Calculated properties

clean GaAs(110), C atom (bonded to H, O and 2 C) of intact adsorbed iPrOH, coverage 0.74 per nm²
functional: r²SCAN+rVV10
internuclear distance of the carbon-hydrogen bond: 1.09 angstrom
internuclear distance of the carbon-oxygen bond: 1.47 angstrom
C–C bond length: 1.51 angstrom
height z (z = 0 at the top heavy atom of the adsorbate-free surface): 2.5 angstrom